Calculated properties

Formula, Space group, Case, Theory, Remark, Result
Al3Ti, #139, "solute Ta atoms, rich limits set by the pure elements or spontaneous vacancies, ignoring other compounds", RPBE on r2SCAN geometries, the same calculation in r2SCAN missed its lab check; this route is in doubt, "Q (V_Al mechanism, equilibrium, Ti-rich, from the most stable site) 2.75 eV; Q (V_Al mechanism, equilibrium, Al-rich, from the most stable site) 5.27 eV"
AlNi, #221, "solute Pt atoms, rich limits set by the pure elements or spontaneous vacancies, ignoring other compounds", optB86b-vdW on r2SCAN geometries, the same calculation in r2SCAN missed its lab check; this route is in doubt, "Q (V_Al mechanism, equilibrium, Ni-rich, from the most stable site) 2.59 eV; Q (V_Al mechanism, equilibrium, Al-rich, from the most stable site) 5.62 eV"